Computed values

interstitial H near the interface of amorphous Al2O3 on amorphous InGaZnO4, 1.7 Å into the amorphous InGaZnO4 from interface 2, bonded to 1 O at charge +1, bonded to 1 In at charge -1 by HSE06 (remark: one site in one model; shallow levels aren't counted) -> charge state stable throughout the band gap of amorphous InGaZnO4 1 e